Pd6Ca8Sr(0001) surface (No. 148), 12.0 Å film by GGA-PBEsol => γ_surf 0.52 J m-2
C49-TiSi2(1 1 0) surface, 6.8 Å film by HSE (remark: doubtful: it includes the strain energy of another functional's geometry) => γ_surf 2.11 J m-2
Sn6Se3S2 (No. 12) by PET-OMAD-S (machine-learned potential) (remark: doubtful: the cell and its end members may not have kept one structure) => formation energy referenced to the C2/m phases of Sn6S5 and Sn6Se5 -4.576 meV per atom
Ga2HgCd3Cu2Se8 (No. 5) by PET-OMat-S (machine-learned potential) => Voigt–Reuss–Hill shear modulus 19.95 GPa, VRH-averaged elastic modulus E 52.88 GPa, highest Γ-point phonon frequency of the simulation cell 219.8 cm-1, formation energy referenced to the I-42m phases of CuHg2GaSe4 and CuCd2GaSe4 0.577 meV per atom, Poisson's ratio νH in the Hill approximation 0.325, longitudinal wave velocity of the polycrystalline aggregate 3.678 km/s